Calculated properties

ZnRh2Pt (Cmmm, No. 65) / MACE-MPA-0 (machine-learned potential) / frequency of the lowest Γ-point optical mode (negative values denote imaginary frequencies) 69.18 cm⁻¹
AlGaO2 (R-3m, No. 166), +2.4% uniaxial deformation along [1-100], cell otherwise fixed / HSE06 (remark: doubtful) / theoretical band gap E_g 0.59 eV